Computed values

thermal atomic layer deposition of Rh on Rh(211) using [RhCl(PF3)2]2, O2 and H2, pulsed in that order, doses: 10 Pa for 2 s then 100 Pa for 10 s then 100 Pa for 10 s, with 5 s purges / a mean-field microkinetic model on RPBE//rev-vdW-DF2 (worse than guessing on published processes) (remark: this model missed its lab check; every site acts as a step edge in the model; saturation is unsure, as dense layers rebuild the surface; unlimited, CVD-like growth from an endless supply of gas; the outcome rests on a by-product's vapour pressure, which is very unsure) / net GPC (Rh, 400 °C): 82 atoms/nm²
p(2×2) asymmetric-dimer reconstruction of clean Si(100), surface Si atom (bonded to 3 Si, and to Al of the adsorbate; 0.3 Å below the adsorbate-free surface's top heavy atom) beside reacted AlMeCl2 (split into AlCl2 (on Si) and CH3 (on Si)), coverage 0.85 per nm² / r2SCAN+rVV10 (remark: other products may be lower) / lower end of the Si–Si bond-length range: 2.35 angstrom / maximum bond distance r_max(Si–Si): 2.42 angstrom / substrate–adsorbate bond distance d(Si–Al): 2.39 angstrom